Simulation summary

| Formula | System | Functional | Shortest P-Si contact [Å] | Shortest P-Ti contact [Å] | QTAIM (Bader) atomic charge of the P solute [e] | Change in grain boundary normal expansion with respect to the clean boundary [Å] |
|---|---|---|---|---|---|---|
| C54 TiSi<sub>2</sub> (101) twin boundary with P substituting for Ti | solute loading 1.24 atoms nm⁻², a the shortest axis, c the longest | r²SCAN | 2.22 | 2.69 | -1.37 | 0.03 |